Computed values

Q: What does DFT (r2SCAN) give for a neutral Zr-on-In antisite in Zr4InSiC2 [P-6m2] (32-atom cell, from the pure elements)?
A: The formation energy is 1.31 eV.

Q: What does BEEF-vdW give for the Cu_Al× defect (next to 3 Cu) in triclinic Y₃CuAl₃ [P1̄, #2] (28-site supercell, all Δμ = 0 relative to the elemental phases) (remark: doubtful: it includes the strain energy of another functional's geometry)?
A: The formation energy is 0.65 eV.

Task: estimate the r2SCAN+rVV10 result for a (101̄1)-oriented hexagonal titanium surface [P6/mmm, #191] (thickness t = 15.9 Å).
Answer: density of states within about 0.2 eV of the Fermi energy 1.126 states/eV per atom

Task: estimate the MACE-MPA-0 (machine-learned potential) result for hexagonal Ca₃PdGa₃Ge₂ [P6̄2m, #189].
Answer: Hill-averaged shear modulus GH 30.86 GPa, Hill Young's modulus EH 77.62 GPa, C11 78.78 GPa, C12 36.00 GPa, C13 35.51 GPa and C33 115.0 GPa

Task: estimate the DFT (PBEsol) result for In6Ga2Bi [C2/m].
Answer: minimum interatomic distance 3.041 Å

Task: estimate the MACE-MPA-0 (machine-learned potential) result for Pb substituting for Ta (7-fold site) in Ta3B4 [Immm] (1 in 15).
Answer: substitution energy 6.22 eV

Q: What does DFT (r2SCAN) give for the Oᵢ× defect in tetragonal Hf₂GaBi₃ [P4̄m2, #115] (24 atoms per supercell)?
A: The density of states within about 0.4 eV of the Fermi energy is 0.419 states/eV per atom.

Task: estimate the hybrid DFT (HSE06) result for monoclinic TaNbO₅ [Cm, #8].
Answer: ΘD (elastic) 301.1 K

Q: What does DFT (r2SCAN) give for a (001)-oriented monoclinic Fe₁₃Si₂ surface [C2/m, #12] (thickness t = 14.0 Å)?
A: The surface energy per unit area is 2.74 J/m².

Task: estimate the DFT (PBEsol) result for monoclinic Ba₄N₂BrI [C2/m, #12] (remark: doubtful: it relaxed to a cell whose proportions differ from the given one's by over 8%).
Answer: effective mass of electrons 0.54 mₑ

Q: What does DFT (PBEsol) give for a (100)-oriented tetragonal NpOs₂Si₂ surface [I4/mmm, #139] (thickness t = 4.1 Å)?
A: The surface energy per unit area is 2.40 J/m².

Q: What does hybrid DFT (HSE06) give for a (100)-oriented triclinic Au₄InSi surface [P1̄, #2] (thickness t = 4.5 Å) (remark: doubtful)?
A: The E_vac − EF is 4.54 eV.

Q: What does DFT (r2SCAN) give for the Si_Ge defect in tetragonal hafnium germanate [P4̄2₁m, #113] (1/4 substitution)?
A: The lattice parameter a is 4.589 Å, the unit cell dimension c is 6.093 Å, the average bond length at the dopant site (6 nearest neighbors) is 1.830 Å and the change in cell volume per atom is -1.963 %.

Q: What does DFT (PBEsol) give for MgScIrNi [F-43m]?
A: The bulk modulus is 138 GPa.

Q: What does DFT (PBEsol) give for a (112̄0)-oriented trigonal GaAlAs₂ surface [P3̄m1, #164] (thickness t = 11.2 Å)?
A: The surface energy per unit area is 0.55 J/m².

Q: What does DFT (PBEsol) give for tetragonal CoNiCu [P4/nmm, #129] (remark: without LO-TO splitting)?
A: The highest optical phonon frequency at Γ is 276 cm^-1.

Q: What does DFT (r2SCAN) give for monoclinic Sr₂PdGe₂ [C2/m, #12]?
A: The formation energy is -0.74 eV per atom.

Q: What does AM05 give for a (0001)-oriented rhombohedral V₂Mo₂Al₃ surface [R3̄m, #166] (thickness t = 18.4 Å) (remark: doubtful: it includes the strain energy of another functional's geometry)?
A: The surface energy per unit area is 2.32 J/m².

Task: estimate the OFR2 result for Al substituting for Ag in Zr5AgSn3 [P63/mcm] (1 in 4) (remark: doubtful: it includes the strain energy of another functional's geometry).
Answer: substitution energy -0.96 eV

Task: estimate the hybrid DFT (HSE06) result for monoclinic Sr₃Au₂Ga₄ [C2/m, #12].
Answer: density of states within about 0.2 eV of the Fermi energy 0.416 states/eV per atom

Task: estimate the r2SCAN+SOC result for the V_In× defect (site 2 of 2) in tetragonal CaIn₆Sn [P4/mmm, #123] (32-site supercell, all Δμ = 0 relative to the elemental phases) (remark: doubtful: it includes the strain energy of another functional's geometry).
Answer: formation energy 0.50 eV

Task: estimate the DFT (r2SCAN) result for a neutral Rh vacancy in IrRhNiAl3 [P3m1] (36-atom cell).
Answer: density of states within about 0.4 eV of the Fermi energy 0.416 states/eV per atom

Q: What does MS0 give for triclinic Cu₂Al₂Se₂TeS [P1, #1]?
A: The cell volume per atom is 22.0 Å^3/atom.

Task: estimate the DFT (r2SCAN) result for tetragonal NaBeP [P4/nmm, #129].
Answer: effective mass of electrons 0.45 mₑ

Task: estimate the SevenNet-0 (machine-learned potential) result for the Ti_Pd× defect (site 2 of 4) in tetragonal YTi₂Pd₉ [P4/mmm, #123] (24-site supercell, all Δμ = 0 relative to the elemental phases).
Answer: formation energy 0.23 eV

Task: estimate the DFT (PBEsol) result for a (111) slab of YSn₃ (thickness: approx. 11 Å) (remark: doubtful).
Answer: density of states within about 0.2 eV of the Fermi energy 0.635 states/eV per atom

Q: What does optB86b-vdW give for tetragonal Nb₄Mo [I4/m, #87]?
A: The density of states within about 0.2 eV of the Fermi energy is 1.159 states/eV per atom.

Q: What does DFT (LDA) give for the V_P× defect (site 1 of 3) in monoclinic In₂Ga₃P₅ [C2, #5] (30-site supercell, all Δμ = 0 relative to the elemental phases) (remark: doubtful: it includes the strain energy of another functional's geometry)?
A: The formation energy is 3.04 eV.

Q: What does DFT (r2SCAN) give for triclinic Zn₂Cd₃SeTe₄ [P1, #1]?
A: The mh* (harmonic average over directions) is 0.235 mₑ.

Q: What does DFT (PBEsol) give for the Ag_Au defect in rhombohedral Sc₂AuAl₃ [R3̄m, #166] (1/8 substitution)?
A: The substitution energy is 0.98 eV.

Task: estimate the rMS-RPBEl result for a 2D form of monoclinic FeNiSe₄ [C2/m, #12] (2-layer-thick film).
Answer: net magnetization 0.24 μ_B/atom

Task: estimate the DFT (r2SCAN) result for a (001)-oriented monoclinic Ge₅Si surface [P2₁, #4] (11.8 Å layer with hydrogen surface passivation) (remark: doubtful: the cells may differ in a second way, such as a distortion that only some of them made, so their differences needn't come from the stated change).
Answer: surface energy referenced to the bulk and molecular H₂ 0.327 J/m²